DFT results

compound & case & method & remark & energy change from the bare film (per O added as a peroxide, taking up O2, negative if favorable) [eV] & change in ionisation energy from the bare film (from the bulk band edge, mean of both faces) [eV] \\
\hline
freestanding ZrO2 membrane with (110) faces and 6 cation layers, derived from the tetragonal P42/nmc polymorph & Miller indices based on a 3.6 × 3.6 × 5.2 Å unit cell, each surface carrying 2 extra O in peroxide form per 26 Å² cell & r2SCAN+rVV10 & not checked against measurements; the bare film is only metastable; it may have no barrier to the lower form; only metastable & -0.158 & 0.34 \\